Calculated properties

r²SCAN ΔSCF on r²SCAN+rVV10 geometries gives a surface Ta atom (bonded to 5 N, and to N of the adsorbate; 0.5 Å below the adsorbate-free surface's top heavy atom; one of 3 alike) beside intact adsorbed Hf(NEtMe)4 on clean, distorted cubic TaN(100) surface (coverage 0.65 per nm²) (remark: its lab check passed, but had no case like this; the thin slab distorts; the surface is metastable, as it has a lower form; the slab is probably too thin, so it may be 0.4 eV off) a Ta 4f7/2 BE shift from the substrate signal of -0.05 eV, an initial-state component of the Ta 4f7/2 binding energy shift with respect to the substrate line of -0.14 eV and a Ta 4f7/2 final-state shift vs. the substrate line of 0.09 eV.